With DFT-r2SCAN, we obtain for La on Hf's site next to interstitial H in monoclinic HfO2 [P21/c] (net spin 0 μB at charge 0 and 1 μB at charge -1) (remark: one charge is never the lowest (negative U); one charge would lose its carrier to a band) a mass-weighted lattice relaxation ΔQ between the 0 and -1 charge states of 1.94 amu^½ Å and a largest shift in atomic position between the relaxed 0 and -1 charge states of 0.15 Å.